Crystal, Space group, System, Functional, Remark, Result
tetragonal TaPt, P4/mmm, -, DFT-r2SCAN, -, DOS within ~0.2 eV of EF 0.500 states/eV per atom; mean Fermi velocity ⟨vF⟩ 6.928 10⁵ m/s
cubic Zr6AuGa, Pm-3, "point defect Si_Ga, 1-in-4 replacement", DFT-PBEsol, -, substitution energy -0.4 eV
hexagonal ordered Ba0.5Sr0.5, P63/mmc, "point defect La_Ba, 1-in-18 replacement", DFT-HSE06, -, substitution energy 0.6 eV
tetragonal BaCrO4, I41/a, "point defect W_Cr, 1-in-10 replacement", DFT-HSE06, -, unit-cell edge length a 5.378 Å; c-axis length 13.18 Å; mean dopant–neighbour distance over the 4 closest atoms 1.771 Å; change in average atomic volume 0.999 %
tetragonal Ti2NbAl9, I4/mmm, -, DFT-PBEsol, doubtful: it relaxed to a cell whose proportions differ from the given one's by over 8%, DOS within ~0.4 eV of EF 0.358 states/eV per atom
hexagonal ordered Hf0.5Zr0.5B2, P6/mmm, "(11-20) slab, film 6.3 angstroms in thickness", DFT-PBEsol, -, work function 4.2 eV
UFe2CSi, Cmcm, "Ge substituting for Si, 25% Ge", DFT-PBEsol, -, DOS within ~0.4 eV of EF 1.336 states/eV per atom; spin polarization near the Fermi level 18.99 %; total magnetization of the cell 3.195 μB; maximum spin magnetic moment on a single atom 0.760 μB
BeAg2SnTe4, I-42m, "Hg substituting for Ag, 1 in 8", DFT-r2SCAN, -, unit-cell edge length a 6.153 Å; c-axis length 12.99 Å; mean dopant–neighbour distance over the 4 closest atoms 2.835 Å; change in average atomic volume 1.239 %
monoclinic H2MnAsO5, C2/c, -, DFT (LDA), not the ground state, maximum spin magnetic moment on a single atom 3.540 μB
tetragonal Mg2Ir5B2Ge, P4/mbm, "point defect Ga_Ge, 1-in-4 replacement", SCAN+rVV10, -, DOS within ~0.4 eV of EF 0.158 states/eV per atom
monoclinic TaNb4Se2S2, C2/m, "(001) slab, film 6.9 angstroms in thickness", DFT-PBEsol, -, work function 3.6 eV
AgZnPO4, I-4, "(100) surface, 12.8 Å film", DFT-r2SCAN, -, ionization energy 7.2 eV